{"compound": "MnScSi", "space_group": "P-62m", "system": "without spin polarization", "method": "GGA-PBEsol", "total energy relative to the ferromagnetically initialized calculation [meV per Mn atom]": 241.0}
{"compound": "Mn2O7Ta2", "space_group": "Fd-3m", "system": "without spin polarization", "method": "GGA-PBE", "total energy relative to the ferromagnetically initialized calculation [meV per Mn atom]": 3185}
{"compound": "MnSe", "space_group": "F-43m", "system": "no spin", "method": "r²SCAN", "total energy relative to the ferromagnetically initialized calculation [meV per Mn atom]": 2281}
{"compound": "MnNa6Te4", "space_group": "P63mc", "system": "without spin polarization", "method": "PBEsol+U", "remark": "doubtful: it includes the strain energy of another functional's geometry", "total energy relative to the ferromagnetically initialized calculation [meV per Mn atom]": 4483}
{"compound": "Mn3PtTe4", "space_group": "C2/m", "system": "no spin", "method": "GGA-PBE", "remark": "doubtful: it includes the strain energy of another functional's geometry", "total energy relative to the ferromagnetically initialized calculation [meV per Mn atom]": 545.4}
{"compound": "AgAlMn2", "space_group": "P4/mmm", "system": "without spin polarization", "method": "LDA", "remark": "doubtful", "total energy relative to the ferromagnetically initialized calculation [meV per Mn atom]": 310.6}
{"compound": "Mn2O5Sr2", "space_group": "Pbam", "system": "AFM stacking of FM (100) layers", "method": "r²SCAN", "remark": "doubtful: it includes the strain energy of another functional's geometry", "total energy relative to the ferromagnetically initialized calculation [meV per Mn atom]": 27.18}
{"compound": "As2Mn2Sr", "space_group": "P-3m1", "system": "without spin polarization", "method": "LDA", "remark": "doubtful: it includes the strain energy of another functional's geometry", "total energy relative to the ferromagnetically initialized calculation [meV per Mn atom]": 104.7}
{"compound": "Cl4MnNa2", "space_group": "Pbam", "system": "without spin polarization", "method": "GGA-PBE", "total energy relative to the ferromagnetically initialized calculation [meV per Mn atom]": 2464}
{"compound": "Mn2P", "space_group": "P-62m", "system": "no spin", "method": "revTPSS", "total energy relative to the ferromagnetically initialized calculation [meV per Mn atom]": 203.3}
{"compound": "Mn2OS", "space_group": "R-3m", "system": "without spin polarization", "method": "r²SCAN", "remark": "doubtful: it includes the strain energy of another functional's geometry", "total energy relative to the ferromagnetically initialized calculation [meV per Mn atom]": 2008}
{"compound": "IMnSbSe2", "space_group": "C2/m", "system": "without spin polarization", "method": "WC", "remark": "doubtful: it includes the strain energy of another functional's geometry", "total energy relative to the ferromagnetically initialized calculation [meV per Mn atom]": 909.3}